Q: What does r2SCAN+D3(BJ) give for tetragonal K2SrSnS4 (space group I-42m)?
A: The ε_s is 8.9.

Task: estimate the DFT (PBEsol) result for monoclinic ordered In0.5Al0.25Ga0.25S0.5Te0.25Se0.25 (space group Pm).
Answer: ε_s 17.3

Q: What does DFT (PBEsol) give for Y6WO12 (space group R-3)?
A: The ε_s is 22.8.

Q: What does DFT (r2SCAN) give for KYS2 (space group R-3m) (+2% biaxial strain in the (11-20) plane, other dimensions held)?
A: The ε_s is 11.7.

Q: What does DFT (PBEsol) give for Rb2MgI3Cl (space group Immm)?
A: The ε_s is 10.7.

Task: estimate the DFT (r2SCAN) result for trigonal CaRhO6I (space group P312).
Answer: ε_s 9.3

Q: What does DFT (PBEsol) give for B-Ta2O5 (space group C2/c) (at 3 GPa)?
A: The ε_s is 31.8.
Experiment gives Ta2O5 (amorphous) at ambient pressure a static permittivity of 25.

Q: What does DFT (PBEsol) give for trigonal ordered Rb0.5Li0.5AgTe (space group P-3m1) (remark: doubtful)?
A: The ε_s is 14.5.

Q: What does DFT (r2SCAN) give for BaSr2CaTe4 (space group Cmmm)?
A: The ε_s is 11.1.

Task: estimate the DFT (r2SCAN) result for trigonal Ba2SH2 (space group P-3m1) (3 GPa).
Answer: ε_s 9.4

Task: estimate the DFT (LDA) result for Mg2CuInS4 (space group I-42m) (remark: doubtful).
Answer: ε_s 8.8

Q: What does DFT (PBEsol) give for rhombohedral PbBi2ZrO6 (space group R3)?
A: The ε_s is 45.7.

Q: What does r2SCAN+D3(BJ) give for monoclinic BaHOAt (space group C2/m)?
A: The ε_s is 7.2.

Q: What does DFT (LDA) give for tetragonal magnesium telluride (space group P4_2/mnm) (1.5 GPa)?
A: The ε_s is 7.5.
When MgTe (β, wurtzite, P63mc) at ambient pressure is measured, the static permittivity is 6.1.

Q: What does DFT (PBEsol) give for monoclinic YSc2In2N5 (space group Cm) (+4.5% (001) biaxial strain)?
A: The ε_s is 115.5.

Q: What does DFT (r2SCAN) give for cubic ordered RbMg0.5Cd0.5F3 (space group Fm-3m) (+0.75% (001) biaxial strain)?
A: The ε_s is 7.2.

Q: What does DFT (PBEsol) give for trigonal Ba3OS2 (space group P-3m1)?
A: The ε_s is 37.9.

Q: What does DFT (PBEsol) give for tetragonal sodium orthovanadate (space group I-42m)?
A: The ε_s is 5.3.

Task: estimate the DFT (PBEsol) result for rhombohedral Ba2NCl (space group R-3m) (remark: doubtful).
Answer: ε_s 53.3

Q: What does DFT (PBEsol) give for orthorhombic Ga6P3As2Sb (space group Pmm2) (remark: doubtful)?
A: The ε_s is 15.1.

Task: estimate the DFT (r2SCAN) result for monoclinic ordered Mg0.25Zn0.75S0.5Se0.25Te0.25 (space group Pm).
Answer: ε_s 9.0

Q: What does DFT (r2SCAN) give for Mg3ZnS4 (space group P-43m)?
A: The ε_s is 6.8.

Q: What does DFT (r2SCAN) give for rhombohedral Rb4BeAs2 (space group R-3m) (remark: doubtful)?
A: The ε_s is 7.8.

Q: What does DFT (PBEsol) give for Mg4TaNbN6 (space group Cm) (+1.6% biaxial strain in the (100) plane)?
A: The ε_s is 10.6.